r²SCAN gives a neutral Pd vacancy (next to 4 Bi and 8 Pd) in MnPd6Bi (P4/mmm) (32-atom cell) a density of states within about 0.4 eV of the Fermi level of 0.586 states/eV per atom, a spin polarisation near the Fermi level of -0.95 %, a net spin moment of the cell of 19.24 μB and a largest spin moment on one atom of 4.331 μB.
r²SCAN predicts that half-Heusler MgNiSb has a density of states within about 0.4 eV of the Fermi level of 0.466 states/eV per atom.
HSEsol gives a palladium-on-iridium substitution (Pd_Ir) in rutile iridium oxide (1 out of 8) a density of states within about 0.4 eV of the Fermi level of 0.332 states/eV per atom.
r2SCAN+D3(BJ)-ATM+SOC predicts that a neutral Sn vacancy (site 3 of 4) in Sr3Cu2Sn7 (P2/m) (24-atom cell) has a density of states within about 0.4 eV of the Fermi level of 0.370 states/eV per atom.
GGA-PBEsol predicts that ordered Ba0.5Sr2.5Pd2Cd2 (C2) (remark: doubtful: it relaxed to a cell whose proportions differ from the given one's by over 8%) has a density of states within about 0.4 eV of the Fermi level of 0.492 states/eV per atom and an energy of mixing from Ba3Pd2Cd2 and Sr3Pd2Cd2 in the Immm structure of 1.742 meV/atom.
GGA-PBEsol predicts that the neutral vanadium vacancy (Vac_V) in VNiP (P-62m) (27 atoms per supercell) has a density of states within about 0.4 eV of the Fermi level of 0.847 states/eV per atom.
BEEF-vdW predicts that full-Heusler Co2MnGa has a density of states within about 0.4 eV of the Fermi level of 0.740 states/eV per atom, a spin polarisation near the Fermi level of 47.78 % and a largest spin moment on one atom of 2.740 μB. In experiments on it, the ordered moment is 3 μB (L21, for Mn).
HSE06+D3(BJ) predicts that the neutral molybdenum vacancy (V_Mo) in TiMoS2Se2 (P3m1) (24 atoms per supercell) (remark: doubtful: the cell, or its vacuum, may be too small for this result) has a density of states within about 0.4 eV of the Fermi level of 0.265 states/eV per atom.
GGA-PBEsol gives an aluminum-on-magnesium substitution (Al_Mg) (next to 6 Mg and 8 Zn) in Mg5PtZn4 (P4/mmm) (1 out of 20) (remark: doubtful) a density of states within about 0.4 eV of the Fermi level of 0.297 states/eV per atom.
optB88-vdW predicts that Cr2B (I4/mcm) has a density of states within about 0.4 eV of the Fermi level of 0.848 states/eV per atom.
r2SCAN+rVV10 predicts that a vanadium-on-manganese substitution in MnIr2Co (P4/mmm) (1 out of 8) (remark: doubtful: the run may have ended in a false, metastable or unconverged electronic or spin state) has a density of states within about 0.4 eV of the Fermi level of 0.988 states/eV per atom, a spin polarisation near the Fermi level of 12.69 %, a net spin moment of the cell of 39.1 μB and a largest spin moment on one atom of 3.497 μB.
HISS gives a carbon-on-nitrogen substitution (C_N) (3-fold site) in a sheet of ditungsten trinitride (1 out of 21) a density of states within about 0.4 eV of the Fermi level of 0.249 states/eV per atom.